Computed values

As5 Ga6 In1 P2 in Cm, no. 8, neutral Ga on the P site (next to 2 Ga and 2 In), 28-atom supercell; DFT-r2SCAN; mean outward shift of the defect site's first shell of neighbours: 0.052 Å; largest shift of a host atom: 0.127 Å
S1 Sn1 in P21/m, no. 11, neutral S vacancy, 32-atom supercell; r2SCAN+rVV10; mean outward shift of the defect site's first shell of neighbours: -0.259 Å; largest shift of a host atom: 0.344 Å
B1 Ga4 N1 P4 in Cm, no. 8, neutral P vacancy (site 1 of 4), 30-atom supercell; DFT-r2SCAN; mean outward shift of the defect site's first shell of neighbours: -0.108 Å; largest shift of a host atom: 0.450 Å
Np1 Sb1 Te1 in P4/nmm, no. 129, neutral Te on the Sb site, 24-atom supercell; DFT-PBEsol; mean outward shift of the defect site's first shell of neighbours: 0.018 Å; largest shift of a host atom: 0.046 Å
Pt4 S1 Se4 Te3 in Pm, no. 6, neutral Pt vacancy (site 3 of 4), 24-atom supercell; r2SCAN+rVV10; mean outward shift of the defect site's first shell of neighbours: -0.086 Å; largest shift of a host atom: 0.608 Å
La1 Mn4 Se8 in R-3m, no. 166, neutral Mn vacancy (site 2 of 2), 26-atom supercell; DFT-PBEsol; mean outward shift of the defect site's first shell of neighbours: 0.079 Å; largest shift of a host atom: 0.168 Å
S4 Sn1 W1 in P-3m1, no. 164, neutral S on the W site, 48-atom supercell; r2SCAN+D3(BJ); mean outward shift of the defect site's first shell of neighbours: 0.130 Å; largest shift of a host atom: 0.203 Å
Ba4 Br2 Pd1 Pt1 in P2/m, no. 10, neutral Ba vacancy (next to 3 Br, 1 Pd and 2 Pt), 32-atom supercell; DFT-r2SCAN; mean outward shift of the defect site's first shell of neighbours: -0.263 Å; largest shift of a host atom: 1.831 Å
Hf1 O5 W1 in C2/m, no. 12, neutral O vacancy (next to 2 Hf and 1 W), 28-atom supercell; DFT-r2SCAN; mean outward shift of the defect site's first shell of neighbours: 0.041 Å; largest shift of a host atom: 0.305 Å
Co2 Ni3 Pt1 in Amm2, no. 38, neutral Pt vacancy, 36-atom supercell; DFT-PBEsol; mean outward shift of the defect site's first shell of neighbours: -0.061 Å; largest shift of a host atom: 0.100 Å
Ga2 In2 P1 Sb3 in P3m1, no. 156, neutral Ga vacancy (next to 1 P and 3 Sb), 32-atom supercell; DFT-r2SCAN; mean outward shift of the defect site's first shell of neighbours: -0.192 Å; largest shift of a host atom: 0.211 Å
Fe1 Nb2 Pt1 Sn2 in I-42d, no. 122, neutral Nb vacancy, 24-atom supercell; DFT-r2SCAN; mean outward shift of the defect site's first shell of neighbours: -0.008 Å; largest shift of a host atom: 0.161 Å